We ran r2SCAN on an O atom (bonded to 2 Ga and 1 Zn; 2.86 Å from the defect) at an O vacancy holding one H (charge +1; as H on metal; the missing O was bonded to 2 In and 2 Zn; nearest metals Zn at 1.8 Å, Zn at 1.8 Å, In at 2.6 Å, In at 2.7 Å and Ga at 2.8 Å) in amorphous InGaZnO4 cooled from the melt at 270 K/ps (remark: not checked against measurements; a learned potential made the glass; without the cell's charged background, about 0.2 eV higher per unit of positive charge; with the core hole its sign may differ) and found that its ΔEB(O 1s, initial state) with respect to the pristine-film O average is -0.58 eV and its ΔEB(O 1s, initial state) with respect to the same site in the defect-free cell is 0.00 eV.
We ran r2SCAN on an O atom (bonded to 2 In and 2 Ga; 3.77 Å from the defect) at interstitial H (charge -1; as a hydroxyl; nearest metals Ga at 2.4 Å, Zn at 2.6 Å, Zn at 2.6 Å, In at 2.8 Å and Ga at 2.9 Å) in amorphous InGaZnO_x (In/Ga/Zn molar ratio 2/2/1) (remark: not checked against measurements; a learned potential made the glass; it may ionize in a larger cell; metals trap two of the electrons, and in HSE06 such forms are almost never as stable as charge +1; without the cell's charged background, about 0.2 eV higher per unit of positive charge; with the core hole its sign may differ) and found that its ΔEB(O 1s, initial state) with respect to the pristine-film O average is 0.35 eV and its ΔEB(O 1s, initial state) with respect to the same site in the defect-free cell is -0.06 eV.
When an O atom (of a hydroxyl; neighbours Zn at 2.05 Å (which has 4 O), In at 2.15 Å (4 O), Zn at 2.24 Å (5 O); H at 0.974 Å; 0.97 Å from the defect) at interstitial H (charge -1; as a hydroxyl; nearest metals Zn at 2.4 Å, Zn at 2.5 Å, In at 2.5 Å, Zn at 2.5 Å and In at 2.9 Å) in amorphous InGaZnO_x (In/Ga/Zn molar ratio 5/1/6) is calculated with r2SCAN (remark: not checked against measurements; a learned potential made the glass; metals trap two of the electrons, and in HSE06 such forms are almost never as stable as charge +1; includes a lasting rearrangement of the glass; without the cell's charged background, about 0.2 eV higher per unit of positive charge; with the core hole its sign may differ), the ΔEB(O 1s, initial state) with respect to the pristine-film O average is 1.51 eV and the ΔEB(O 1s, initial state) with respect to the same site in the defect-free cell is 2.17 eV.
When an O atom (neighbours Ga at 1.82 Å (which has 4 O), Ga at 1.91 Å (5 O), In at 2.15 Å (6 O)) in amorphous In-Ga oxide (In:Ga = 3:1) (defect-free, quenched sample 4) is calculated with r2SCAN (remark: not checked against measurements; a learned potential made the glass), the ΔEB(O 1s, initial state) with respect to the pristine-film O average is -0.52 eV.
When an O atom (bonded to 4 In; 3.26 Å from the defect) at interstitial H (charge +1; as a hydroxyl; nearest metals In at 2.6 Å, In at 2.6 Å, In at 3.0 Å, Ga at 3.2 Å and In at 3.8 Å) in amorphous InGaZnO_x (In/Ga/Zn molar ratio 3/1/1) is calculated with r2SCAN (remark: not checked against measurements; a learned potential made the glass; without the cell's charged background, about 0.2 eV higher per unit of positive charge; with the core hole its sign may differ), the ΔEB(O 1s, initial state) with respect to the pristine-film O average is 0.07 eV and the ΔEB(O 1s, initial state) with respect to the same site in the defect-free cell is 0.28 eV.
We ran r2SCAN on an O atom (bonded to 4 In; 2.89 Å from the defect) at interstitial H (charge +1; as a hydroxyl; nearest metals In at 2.5 Å, In at 2.6 Å, In at 2.7 Å, In at 2.9 Å and In at 3.0 Å) in amorphous indium zinc oxide with an atomic In:Zn ratio of 5:1 (remark: not checked against measurements; a learned potential made the glass; without the cell's charged background, about 0.2 eV higher per unit of positive charge; with the core hole its sign may differ) and found that its ΔEB(O 1s, initial state) with respect to the pristine-film O average is -0.28 eV and its ΔEB(O 1s, initial state) with respect to the same site in the defect-free cell is -0.09 eV.
When an O atom (bonded to 4 Zn; 2.81 Å from the defect) at an O vacancy (charge 0; the missing O was bonded to 1 In and 3 Zn; nearest metals Zn at 1.7 Å, In at 1.9 Å, Zn at 1.9 Å, Zn at 2.2 Å and Zn at 3.0 Å) in amorphous indium zinc oxide with an atomic In:Zn ratio of 1:3 is calculated with r2SCAN (remark: not checked against measurements; a learned potential made the glass; it may ionize in a larger cell; with the core hole its sign may differ), the ΔEB(O 1s, initial state) with respect to the pristine-film O average is -0.18 eV and the ΔEB(O 1s, initial state) with respect to the same site in the defect-free cell is 0.02 eV.
We ran r2SCAN on an O atom (bonded to 2 In and 1 Zn; 3.20 Å from the defect) at an O vacancy (charge 0; the missing O was bonded to 4 In; nearest metals In at 1.7 Å, In at 2.1 Å, In at 2.2 Å, In at 2.4 Å and Ga at 3.4 Å) in amorphous In-Ga-Zn oxide (In:Ga:Zn = 3:1:2) (remark: not checked against measurements; a learned potential made the glass; includes a lasting rearrangement of the glass; with the core hole its sign may differ) and found that its ΔEB(O 1s, initial state) with respect to the pristine-film O average is 0.17 eV and its ΔEB(O 1s, initial state) with respect to the same site in the defect-free cell is 0.06 eV.